Computed values

Compound; System; Functional; Remark; Electric quadrupole interaction constant C_Q(⁶⁷Zn) [MHz]
low-density a-InGaZnO4 (ρ = 4.75 g/cm³); Zn atom (bonded to 3 O at 1.85 to 1.89 Å), defect-free, melt-quenched sample 1; LAK on r²SCAN geometries; "such values missed their lab check; a learned potential made the glass"; 59.9